Calculated properties

interstitial H near the interface of pseudomorphic In0.5Ga0.5As on InP(001), 3.4 Å into the InP from interface 1, bonded to 1 P at charge +1, bonded to 1 In at charge -1 | TASK (remark: one site in one model; shallow levels aren't counted; its depth differs with its charge) | lowest-energy charge state with the Fermi level at the In$_{0.5}$Ga$_{0.5}$As valence band edge: 1 e | stable defect charge state at E$_{F}$ = E$_{C}$ of In$_{0.5}$Ga$_{0.5}$As: -1 e
near-interface V_As–F defect at Al$_{2}$O$_{3}$ on the cation-terminated In$_{0.5}$Ga$_{0.5}$As(001) surface, 2.0 Å from interface 1 into the In$_{0.5}$Ga$_{0.5}$As, whose upper (001) face is cation-terminated and abuts Al$_{2}$O$_{3}$ | TASK (remark: one site in one model; shallow levels aren't counted) | lowest-energy charge state with the Fermi level at the In$_{0.5}$Ga$_{0.5}$As valence band edge: 2 e | stable defect charge state at E$_{F}$ = E$_{C}$ of In$_{0.5}$Ga$_{0.5}$As: 0.00 e